DFT results

Formula; Space group; System; Theory; Result; measured
ordered Mg0.25Hg0.5Zn0.25Te; I-42m; temperature: 300; Boltzmann equation in r2SCAN+rVV10; "mean κ_lat at T = 300 K obtained by solving the phonon Boltzmann equation with r2SCAN force constants 1.05 W/mK; lattice thermal conductivity along the least conductive direction at 300 K (BTE, r2SCAN) 0.71 W/mK; ratio of largest to smallest principal lattice thermal conductivity at 300 K from the phonon Boltzmann equation at the r²SCAN level 1.71; mean relative spectral width of the phonon modes at 300 K from Boltzmann transport theory at the r²SCAN level 4.48 %; fraction of the phonon thermal conductivity carried by interband tunneling at 300 K (r2SCAN BTE) 8.13 %"; -
chalcopyrite ZnGeN2; -; temperature: 300, grain: 20; Boltzmann equation in r2SCAN; "mean κ_lat at T = 300 K obtained by solving the phonon Boltzmann equation with r2SCAN force constants 64.12 W/mK; lattice thermal conductivity along the least conductive direction at 300 K (BTE, r2SCAN) 61.57 W/mK; ratio of largest to smallest principal lattice thermal conductivity at 300 K from the phonon Boltzmann equation at the r²SCAN level 1.12; mean relative spectral width of the phonon modes at 300 K from Boltzmann transport theory at the r²SCAN level 0.65 %; fraction of the phonon thermal conductivity carried by interband tunneling at 300 K (r2SCAN BTE) 0.51 %; mean phonon thermal conductivity κph at 300 K and 20 nm grain size calculated with the r2SCAN functional 8.2 W/mK"; -
RbTlCdSe3; Cc; temperature: 300; Boltzmann equation in r2SCAN+rVV10; "mean κ_lat at T = 300 K obtained by solving the phonon Boltzmann equation with r2SCAN force constants 0.36 W/mK; lattice thermal conductivity along the least conductive direction at 300 K (BTE, r2SCAN) 0.24 W/mK; ratio of largest to smallest principal lattice thermal conductivity at 300 K from the phonon Boltzmann equation at the r²SCAN level 1.76; mean relative phonon linewidth at 300 K (dispersion-corrected r2SCAN) 4.7 %; coherence fraction κC/(κP + κC) at 300 K in vdW-corrected r2SCAN 49 %"; -
NaTiWCo2As3; P3m1; temperature: 300; Boltzmann equation in r2SCAN; "mean κ_lat at T = 300 K obtained by solving the phonon Boltzmann equation with r2SCAN force constants 7.65 W/mK; lowest directional κL at 300 K (r2SCAN) 1.26 W/mK; lattice thermal conductivity anisotropy κ_max/κ_min at 300 K (r2SCAN) 8.6; mean fractional phonon linewidth ⟨Γ/ω⟩ at T = 300 K from r²SCAN 0.8 %; fraction of the phonon thermal conductivity carried by interband tunneling at 300 K (r2SCAN BTE) 1.32 %"; -
Be31ZnO32; P3m1; temperature: 300; Boltzmann equation in r2SCAN; "mean κ_lat at T = 300 K obtained by solving the phonon Boltzmann equation with r2SCAN force constants 91.42 W/mK; lowest directional κL at 300 K (r2SCAN) 60.4 W/mK; ratio of largest to smallest principal lattice thermal conductivity at 300 K from the phonon Boltzmann equation at the r²SCAN level 2.54; mean relative spectral width of the phonon modes at 300 K from Boltzmann transport theory at the r²SCAN level 0.22 %"; -
Ta3AlO6; P6322; temperature: 300; Boltzmann equation in r2SCAN; "mean κ_lat at T = 300 K obtained by solving the phonon Boltzmann equation with r2SCAN force constants 27.10 W/mK; lattice thermal conductivity along the least conductive direction at 300 K (BTE, r2SCAN) 12.01 W/mK; ratio of largest to smallest principal lattice thermal conductivity at 300 K from the phonon Boltzmann equation at the r²SCAN level 2.88; mean relative spectral width of the phonon modes at 300 K from Boltzmann transport theory at the r²SCAN level 0.74 %; fraction of the phonon thermal conductivity carried by interband tunneling at 300 K (r2SCAN BTE) 1.10 %"; -
BN; P63mc; temperature: 300, grain: 20; Boltzmann equation in r2SCAN; "mean κ_lat at T = 300 K obtained by solving the phonon Boltzmann equation with r2SCAN force constants 72.56 W/mK; lattice thermal conductivity along the least conductive direction at 300 K (BTE, r2SCAN) 41.98 W/mK; ratio of largest to smallest principal lattice thermal conductivity at 300 K from the phonon Boltzmann equation at the r²SCAN level 3.19; mean relative spectral width of the phonon modes at 300 K from Boltzmann transport theory at the r²SCAN level 0.37 %; fraction of the phonon thermal conductivity carried by interband tunneling at 300 K (r2SCAN BTE) 0.36 %; mean phonon thermal conductivity κph at 300 K and 20 nm grain size calculated with the r2SCAN functional 11.0 W/mK"; BN (cubic, F-43m): thermal conductivity 6 W/(cm K) (300 K)
pirquitasite (SnZnAg2S4); I-4; temperature: 300; Boltzmann equation in r2SCAN+rVV10; "mean κ_lat at T = 300 K obtained by solving the phonon Boltzmann equation with r2SCAN force constants 0.70 W/mK; lattice thermal conductivity along the least conductive direction at 300 K (BTE, r2SCAN) 0.65 W/mK; ratio of largest to smallest principal lattice thermal conductivity at 300 K from the phonon Boltzmann equation at the r²SCAN level 1.11; mean relative phonon linewidth at 300 K (dispersion-corrected r2SCAN) 3.6 %; fraction of the phonon thermal conductivity carried by interband tunneling at 300 K (r2SCAN BTE) 15.82 %"; -